First-principles data

r²SCAN with HSE06 band edges run on crystalline CdMo electrode on a-ZrO2, with 7 O/nm² at the interface (remark: a learned potential made the glass; doubtful) finished: hole barrier = 3.261 eV
r²SCAN with HSE06 band edges run on crystalline Nb3MoN4 electrode on a-HfO2, with 4.5 O/nm² at the interface (remark: a learned potential made the glass; doubtful) finished: hole barrier = 2.957 eV
r²SCAN with HSE06 band edges run on crystalline TaW electrode on a-ZrO2, with 2 O/nm² at the interface (remark: a learned potential made the glass; doubtful) finished: hole barrier = 4.003 eV
r²SCAN with HSE06 band edges run on crystalline TiZrN2 electrode on a-HfO2, with 7 O/nm² at the interface (remark: a learned potential made the glass; doubtful) finished: hole barrier = 3.243 eV